Si-site-doped SiGe (F-43m) with 2.2×10²⁰ Al atoms per cm³ (0.926% of that sublattice), ordered alloy phase, periodic dopants in the neutral charge state, lattice vectors of the r2SCAN-relaxed undoped host
functional: DFT-r2SCAN
remark: the same calculation in HSE06 missed its lab check
effect of spin-orbit interaction on the optical effective mass m*_opt (pure host, rigid bands, equal hole count): 18 %

Ta-doped 2H-MoS₂ (P63/mmc) with 4.17% of Mo sites substituted (7.7×10²⁰ cm⁻³), layered crystal in bulk form, ordered neutral dopants, lattice vectors from the r2SCAN+rVV10-relaxed undoped crystal
functional: r2SCAN on r2SCAN+rVV10 geometries
remark: the same calculation in HSE06 missed its lab check
effect of spin-orbit interaction on the optical effective mass m*_opt (pure host, rigid bands, equal hole count): 0.0 %

3C-SiC (space group F-43m) doped with 1.5×10²¹ cm⁻³ B occupying 3.12% of the C sites, regularly spaced neutral dopants, constrained to the pristine r2SCAN cell
functional: DFT-r2SCAN
remark: the same calculation in HSE06 missed its lab check
effect of spin-orbit interaction on the optical effective mass m*_opt (pure host, rigid bands, equal hole count): 0.0 %

SnO₂ (P42/mnm) heavily doped with W to 1.7×10²¹ cm⁻³ (6.25% substitution of Sn), regularly spaced neutral dopants, constrained to the pristine r2SCAN cell
functional: DFT-r2SCAN
remark: the same calculation in HSE06 missed its lab check; dopant states pin the Fermi level, so the carrier count is an estimate
relative shift in the optical (conductivity) effective mass caused by the spin–orbit interaction (undoped host, rigid-band model, matched electron concentration): 0.0 %

P63mc 4H-SiC with 2.08% P occupancy of the Si sublattice (1.0×10²¹ cm⁻³), periodic array of neutral dopants, site beside 4 C (quasi-cubic), at the undoped r2SCAN lattice, site symmetry 3m
functional: DFT-r2SCAN
remark: the same calculation in HSE06 missed its lab check; another form is close in energy, and other methods may prefer it
relative shift in the optical (conductivity) effective mass caused by the spin–orbit interaction (undoped host, rigid-band model, matched electron concentration): 0.0 %

4H-SiC (space group P6₃mc) with 0.781% of the C atoms replaced by P (3.8×10²⁰ cm⁻³), periodic array of neutral dopants, site beside 4 Si (quasi-cubic), at the undoped r2SCAN lattice, site symmetry 3m
functional: DFT-r2SCAN
remark: the same calculation in HSE06 missed its lab check; another form is close in energy, and other methods may prefer it
relative shift in the optical (conductivity) effective mass caused by the spin–orbit interaction (undoped host, rigid-band model, matched electron concentration): 0.0 %

SnO₂ (tetragonal, P42/mnm) with 2.08% Sb occupancy of the Sn site (5.7×10²⁰ cm⁻³), regularly spaced neutral dopants, constrained to the pristine r2SCAN cell
functional: DFT-r2SCAN
remark: the same calculation in HSE06 missed its lab check
relative shift in the optical (conductivity) effective mass caused by the spin–orbit interaction (undoped host, rigid-band model, matched electron concentration): 0.0 %

SnO₂ (P42/mnm) heavily doped with P to 1.1×10²¹ cm⁻³ (4.17% substitution of Sn), regularly spaced neutral dopants, constrained to the pristine r2SCAN cell
functional: DFT-r2SCAN
remark: the same calculation in HSE06 missed its lab check
relative shift in the optical (conductivity) effective mass caused by the spin–orbit interaction (undoped host, rigid-band model, matched electron concentration): 0.0 %

Ga-site-doped GaAs (F-43m) with 3.4×10²⁰ Ge atoms per cm³ (1.56% of that sublattice), regularly spaced neutral dopants, constrained to the pristine r2SCAN cell
functional: DFT-r2SCAN
remark: the same calculation in HSE06 missed its lab check
relative shift in the optical (conductivity) effective mass caused by the spin–orbit interaction (undoped host, rigid-band model, matched electron concentration): 1 %

3C-SiC (space group F-43m) doped with 3.0×10²¹ cm⁻³ Ga occupying 6.25% of the Si sites, regularly spaced neutral dopants, constrained to the pristine r2SCAN cell
functional: DFT-r2SCAN
remark: the same calculation in HSE06 missed its lab check
effect of spin-orbit interaction on the optical effective mass m*_opt (pure host, rigid bands, equal hole count): 0.0 %

Sb-substituted Si₃Ge (P-4m2, 6.25% of Ge atoms replaced, dopant density 7.5×10²⁰ cm⁻³), ordered alloy phase, periodic dopants in the neutral charge state, lattice vectors of the r2SCAN-relaxed undoped host
functional: DFT-r2SCAN
remark: the same calculation in HSE06 missed its lab check
relative shift in the optical (conductivity) effective mass caused by the spin–orbit interaction (undoped host, rigid-band model, matched electron concentration): 0.0 %

SnO₂ (P42/mnm) heavily doped with H to 1.7×10²¹ cm⁻³ (3.12% substitution of O), regularly spaced neutral dopants, constrained to the pristine r2SCAN cell
functional: DFT-r2SCAN
remark: the same calculation in HSE06 missed its lab check
relative shift in the optical (conductivity) effective mass caused by the spin–orbit interaction (undoped host, rigid-band model, matched electron concentration): 0.0 %

SiGe (F-43m) with Ga on 3.12% of the Si sites (7.3×10²⁰ cm⁻³), ordered alloy, periodic array of neutral dopants, at the undoped r2SCAN lattice
functional: DFT-r2SCAN
remark: the same calculation in HSE06 missed its lab check
effect of spin-orbit interaction on the optical effective mass m*_opt (pure host, rigid bands, equal hole count): 8 %

3C-SiC (F-43m) with N on 3.12% of the C sites (1.5×10²¹ cm⁻³), periodic array of neutral dopants, at the undoped r2SCAN lattice
functional: DFT-r2SCAN
remark: the same calculation in HSE06 missed its lab check
relative shift in the optical (conductivity) effective mass caused by the spin–orbit interaction (undoped host, rigid-band model, matched electron concentration): 0.0 %

Si-site-doped SiGe (F-43m) with 7.3×10²⁰ Bi atoms per cm³ (3.12% of that sublattice), ordered alloy phase, periodic dopants in the neutral charge state, lattice vectors of the r2SCAN-relaxed undoped host
functional: DFT-r2SCAN
remark: the same calculation in HSE06 missed its lab check
relative shift in the optical (conductivity) effective mass caused by the spin–orbit interaction (undoped host, rigid-band model, matched electron concentration): 0.0 %

InP:Cd (F-43m, [Cd] = 1.2×10²¹ cm⁻³, 6.25% of the In sublattice), ordered neutral dopants, lattice constants fixed at pristine r2SCAN+rVV10 values
functional: DFT-r2SCAN
remark: the same calculation in HSE06 missed its lab check
effect of spin-orbit interaction on the optical effective mass m*_opt (pure host, rigid bands, equal hole count): 4 %

Ga-site-doped GaAs (F-43m) with 3.4×10²⁰ Mg atoms per cm³ (1.56% of that sublattice), regularly spaced neutral dopants, constrained to the pristine r2SCAN cell
functional: DFT-r2SCAN
remark: the same calculation in HSE06 missed its lab check
effect of spin-orbit interaction on the optical effective mass m*_opt (pure host, rigid bands, equal hole count): 23 %

3C polytype of SiC (F-43m) in which bismuth substitutes for 0.926% of the carbon atoms (4.5×10²⁰ dopants per cm³), regularly spaced neutral dopants, constrained to the pristine r2SCAN cell
functional: DFT-r2SCAN
remark: the same calculation in HSE06 missed its lab check
relative shift in the optical (conductivity) effective mass caused by the spin–orbit interaction (undoped host, rigid-band model, matched electron concentration): 0.0 %

Si-site-doped SiGe (F-43m) with 8.7×10²⁰ P atoms per cm³ (3.7% of that sublattice), ordered alloy phase, periodic dopants in the neutral charge state, lattice vectors of the r2SCAN-relaxed undoped host
functional: DFT-r2SCAN
remark: the same calculation in HSE06 missed its lab check
relative shift in the optical (conductivity) effective mass caused by the spin–orbit interaction (undoped host, rigid-band model, matched electron concentration): 0.0 %

ZnO (P63mc) with Nb on 2.78% of the Zn sites (1.2×10²¹ cm⁻³), periodic array of neutral dopants, at the undoped r2SCAN lattice, site symmetry m
functional: DFT-r2SCAN
remark: the same calculation in HSE06 missed its lab check; another form is close in energy, and other methods may prefer it; dopant states pin the Fermi level, so the carrier count is an estimate
relative shift in the optical (conductivity) effective mass caused by the spin–orbit interaction (undoped host, rigid-band model, matched electron concentration): 0.0 %

4H-SiC (space group P6₃mc) with 0.781% of the Si atoms replaced by Ga (3.8×10²⁰ cm⁻³), periodic array of neutral dopants, site beside 4 C (hexagonal), at the undoped r2SCAN lattice, site symmetry 3m
functional: DFT-r2SCAN
remark: the same calculation in HSE06 missed its lab check; another form is close in energy, and other methods may prefer it
effect of spin-orbit interaction on the optical effective mass m*_opt (pure host, rigid bands, equal hole count): 1 %

2H-MoSe2 (P63/mmc) with Ta on 2% of the Mo sites (3.2×10²⁰ cm⁻³), bulk layered crystal, periodic array of neutral dopants, at the undoped r2SCAN+rVV10 lattice
functional: r2SCAN on r2SCAN+rVV10 geometries
remark: the same calculation in HSE06 missed its lab check
effect of spin-orbit interaction on the optical effective mass m*_opt (pure host, rigid bands, equal hole count): -1 %

As-site-doped InAs (F-43m) with 2.8×10²⁰ Se atoms per cm³ (1.56% of that sublattice), ordered neutral dopants, lattice constants fixed at pristine r2SCAN+rVV10 values
functional: DFT-r2SCAN
remark: the same calculation in HSE06 missed its lab check
relative shift in the optical (conductivity) effective mass caused by the spin–orbit interaction (undoped host, rigid-band model, matched electron concentration): 0.0 %

SnO₂ (P42/mnm) heavily doped with W to 1.1×10²¹ cm⁻³ (4.17% substitution of Sn), regularly spaced neutral dopants, constrained to the pristine r2SCAN cell
functional: DFT-r2SCAN
remark: the same calculation in HSE06 missed its lab check; dopant states pin the Fermi level, so the carrier count is an estimate
relative shift in the optical (conductivity) effective mass caused by the spin–orbit interaction (undoped host, rigid-band model, matched electron concentration): 0.0 %